Computed values

Crystal & Symmetry & Case & Method & Mean Ca–neighbor distance (2 nearest neighbors) [angstrom] \\
\hline
SnCaSrBaO & Pmmm, No. 47 & 3/3 SL & r2SCAN & 2.486 \\